Calculations on HF-mediated Ga–P bond scission in the GaP model cluster Ga(OH)2(H2O)-PH2 in water (4 additional explicit water molecules, 1 M etchant, pathway in which the metal first binds the incoming group) with ωB97M-V/SMD//B3LYP-D4 (remark: this method missed its lab check; includes the metal's uptake of water; the metal may hold too few waters) yield an electronic energy of the reactant complex relative to the separated reactants of -85.9 kJ/mol, an electronic energy of the first transition state relative to the separated reactants (H transfer) of -14.3 kJ/mol, an electronic energy of the first intermediate relative to the separated reactants (with the bond whole and no new group other than water on the metal) of -36.2 kJ/mol, an electronic energy of the second transition state relative to the separated reactants (Ga-F forms) of -28.2 kJ/mol, an electronic energy of the second intermediate relative to the separated reactants (with the bond whole and a new group other than water on the metal) of -78.1 kJ/mol and an electronic energy of the third transition state relative to the separated reactants (Ga-P breaks) of -79.6 kJ/mol. Calculations on the aqueous cleavage of the Si-O bond of Si(OH)3-OPO(OH)2 (a cluster model of phosphosilicate glass) by OH⁻ (3 further explicit waters, etchant at 1 mol/L, associative path) with ωB97M-V/SMD//B3LYP-D4 (remark: this method missed its lab check) yield an electronic energy of the reactant complex relative to the separated reactants of -179.8 kJ/mol, an electronic energy of the first transition state relative to the separated reactants (Si-O forms and H transfer) of -124.4 kJ/mol, an electronic energy of the intermediate relative to the separated reactants (adduct) of -146.8 kJ/mol, an electronic energy of the second transition state relative to the separated reactants (Si-O breaks) of -136.9 kJ/mol and an electronic energy of the product complex relative to the separated reactants of -172.9 kJ/mol. Calculations on the aqueous cleavage of the Si-O bond of Si(OH)-O at a corner of the prism Si6O9, on the edge between its two triangles, whose other corners bear H (a cluster model of SiO2) by acid hydrolysis with H3O⁺ (3 added explicit waters, c(etchant) = 1 mol/L, along the associative path) with ωB97M-V/SMD//B3LYP-D4 (remark: this method missed its lab check; probably too high, as the hydronium must stay beside the bond) yield an electronic energy of the reactant complex relative to the separated reactants of -35.4 kJ/mol, an electronic energy of the first transition state relative to the separated reactants (Si-O forms) of 1.6 kJ/mol, an electronic energy of the first intermediate relative to the separated reactants (adduct) of -6.7 kJ/mol, an electronic energy of the second transition state relative to the separated reactants (H transfer) of 44.3 kJ/mol, an electronic energy of the second intermediate relative to the separated reactants (adduct) of 41.7 kJ/mol and an electronic energy of the third transition state relative to the separated reactants (Si-O breaks and H transfer) of 46.8 kJ/mol. With ωB97M-V/SMD//B3LYP-D4, we obtain for the aqueous cleavage of the Si-O bond of Si(OH)F2-OSiH3 (a cluster model of SiO2) by two HF (3 further explicit waters, etchant at 1 mol/L, its parts already together, associative path) (remark: this method missed its lab check) an electronic energy of the reactant complex relative to the separated reactants of -29.3 kJ/mol, an electronic energy of the first transition state relative to the separated reactants (Si-F forms) of -26.9 kJ/mol, an electronic energy of the first intermediate relative to the separated reactants (adduct) of -56.9 kJ/mol, an electronic energy of the second transition state relative to the separated reactants (2 H transfers) of -27.1 kJ/mol, an electronic energy of the second intermediate relative to the separated reactants (adduct) of -31.5 kJ/mol and an electronic energy of the third transition state relative to the separated reactants (4 H transfers) of -25.8 kJ/mol. With ωB97M-V/SMD//B3LYP-D4, we obtain for N(CH3)4⁺-assisted Si–O cleavage by aqueous OH⁻ in the Si(OSiH3)F2-OSiH3 model of SiO2 (associative reaction path, 1 M etchant as a preformed complex, 3 added explicit waters) (remark: this method missed its lab check) an electronic energy of the reactant complex relative to the separated reactants of -40.9 kJ/mol, an electronic energy of the first transition state relative to the separated reactants (Si-O forms and H transfer) of -32.2 kJ/mol, an electronic energy of the intermediate relative to the separated reactants (adduct) of -147.6 kJ/mol, an electronic energy of the second transition state relative to the separated reactants (Si-O breaks) of -80.6 kJ/mol and an electronic energy of the product complex relative to the separated reactants of -134.6 kJ/mol. Calculations on H3PO4-assisted hydrolysis of the Si–O bond in the SiO2 cluster model Si(OH)2F-OSi(OH)3 in aqueous solution (3 added explicit waters, c(etchant) = 1 mol/L, along the associative path) with ωB97M-V/SMD//B3LYP-D4 (remark: this method missed its lab check) yield an electronic energy of the reactant complex relative to the separated reactants of -63.6 kJ/mol, an electronic energy of the first transition state relative to the separated reactants (Si-O forms) of -39.4 kJ/mol, an electronic energy of the first intermediate relative to the separated reactants (adduct) of -51.3 kJ/mol, an electronic energy of the second transition state relative to the separated reactants (2 H transfers) of -10.2 kJ/mol, an electronic energy of the second intermediate relative to the separated reactants (adduct) of -35.0 kJ/mol and an electronic energy of the third transition state relative to the separated reactants (Si-O breaks) of -32.6 kJ/mol. With ωB97M-V/SMD//B3LYP-D4, we obtain for acid hydrolysis of the Si–N bond in the silicon nitride cluster model Si(OH)3-NHSi(OH)3 by H3O⁺ in aqueous solution (3 added explicit waters, c(etchant) = 1 mol/L, along the associative path) (remark: this method missed its lab check) an electronic energy of the reactant complex relative to the separated reactants of -57.6 kJ/mol, an electronic energy of the first transition state relative to the separated reactants (Si-O forms) of -39.6 kJ/mol, an electronic energy of the intermediate relative to the separated reactants (adduct) of -57.5 kJ/mol, an electronic energy of the second transition state relative to the separated reactants (Si-N breaks and H transfer) of -41.4 kJ/mol and an electronic energy of the product complex relative to the separated reactants of -118.3 kJ/mol. With ωB97M-V/SMD//B3LYP-D4, we obtain for F⁻-mediated Ge–Ge scission of Ge(GeH3)(SiH3)(OH)-GeH3 (a cluster representing SiGe) in aqueous medium (direct reaction in 1 M etchant without forming an adduct, 3 extra explicit solvent waters) (remark: this method missed its lab check) an electronic energy of the reactant complex relative to the separated reactants of -44.3 kJ/mol, an electronic energy of the intermediate relative to the separated reactants (with the bond broken and a new group on the center) of 40.4 kJ/mol, an electronic energy of the second transition state relative to the separated reactants (H transfer) of 84.7 kJ/mol and an electronic energy of the product complex relative to the separated reactants of -16.6 kJ/mol.